First-principles data

r2SCAN+rVV10 gives Li₄SbBr (space group I4₁/a) a volume per atom of 23.2 Å^3/atom.